compound & space group & case & method & remark & m$_e$* [m_e] \\
\hline
tetragonal FrCsPtH$_2$ (francium cesium platinum hydride) & P4/nmm, No. 129 & 4:4 superlattice & DFT (PBEsol) & - & 0.38 \\
monoclinic Ba$_4$AgAuO$_4$F$_2$ & C2/m, No. 12 & - & DFT (PBEsol) & doubtful & 0.89 \\
t-zirconia & - & - & HLE17 & - & 0.97 \\
Zn4S2SeTe & I-4 & - & revTPSS & - & 0.13 \\
tetragonal ZnGa$_2$Se$_2$S$_2$ & P$\bar{4}$2m, No. 111 & 2:2 superlattice & DFT (PBEsol) & - & 0.17 \\
tetragonal CdGeN$_2$ (cadmium germanium nitride) & I$\bar{4}$2d, No. 122 & - & r2SCAN meta-GGA & - & 0.14 \\
monoclinic ordered AgIn$_{0.5}$Ga$_{0.5}$O$_2$ & P2/m, No. 10 & 1:1 superlattice & HSE06 hybrid DFT & - & 0.33 \\
monoclinic Ba$_2$SrMgSe$_4$ (barium strontium magnesium selenide) & P2/m, No. 10 & - & BEEF-vdW & doubtful & 0.45 \\
hexagonal LuHBr$_2$ & P6$_3$/mmc, No. 194 & - & TASK & - & 1.08 \\
tetragonal HfGeO$_4$ (hafnium germanate) & I4$_1$/amd, No. 141 & - & HSE06 hybrid DFT & - & 0.47 \\
InCl & Fm-3m & - & DFT (PBEsol) & - & 0.25 \\
trigonal ordered Al$_{0.5}$Ga$_{0.5}$N & P3m1, No. 156 & 1:1 superlattice & vdW-DF-cx & - & 0.22 \\
CsKBa2Sb2 & P-6m2 & 2 + 2 superlattice & r2SCAN meta-GGA & - & 0.32 \\
ZnSiSbAs & Pc & 2 + 2 superlattice & r2SCAN meta-GGA & doubtful & 0.11 \\
cubic LiNbFeSn intermetallic & F$\bar{4}$3m, No. 216 & - & DFT-LDA & - & 0.41 \\
hexagonal KYbSe$_2$ (potassium ytterbium diselenide) & P6$_3$/mmc, No. 194 & - & r²SCAN-L & - & 0.55 \\